Computed values

| Formula | Space group | Case | Method | Result |
|---|---|---|---|---|
| Sn$_3$SSe$_3$Te$_2$ | No. 156 | with the lattice vectors of Zr$_3$SSe$_3$Te$_2$ | r²SCAN+D3(BJ) | mean distance to the nearest neighbour 2.732 Å; mean distance from the Sn site to its 6 nearest neighbours 2.756 Å |
| ZrAs$_2$O$_6$F$_2$ | No. 164 | - | PET-OMAD-S+D3(BJ) (machine-learned potential) | lowest optical phonon at the zone centre (negative if imaginary) -43.71 cm⁻¹ |
| Au$_2$SrSiS$_3$Se | No. 1 | - | r2SCAN | volume 25 Å³ per atom |
| AlZn$_2$AgSO$_3$ | No. 8 | - | r²SCAN+D4 | hole mass (harmonic mean over directions) 2.436 m_e; highest zone-centre vibration of the computed cell 735.9 cm⁻¹; energy of mixing from AgZn2AlS4 and AgZn2AlO4 in the I-42m structure 32.05 meV/atom |
| SnCdNaCsS$_4$ | No. 82 | - | PET-OMAD-S (machine-learned potential) | bulk modulus 27 GPa |
| Rh$_3$Mg$_3$Ge | No. 166 | - | AM05 | energy of formation -0.5 eV per atom |
| ordered AgCl$_{0.75}$Br$_{0.25}$ | No. 121 | uniaxial [001] strain of +1.5% | r²SCAN+D3(BJ)-ATM | mean electronic relative permittivity 3.679; long-wavelength refractive index (mean over directions) 1.918 |
| ordered In$_{1.5}$Al$_{0.5}$NAs | No. 160 | - | PBEsol | volume 20 Å³ per atom |